Formula, System, Theory, Remark, Equilibrium length of the newly formed Cl-Hf bond in the optimized product structure [angstrom]
HfOF2 in amorphous form, "ligand transfer F* + BCl3 → Cl* + BFCl2, which hands Cl to a top Hf atom (originally bonded to 6 F), 1.39 nm² supercell", r2SCAN+rVV10, one site of one small amorphous model, 2.30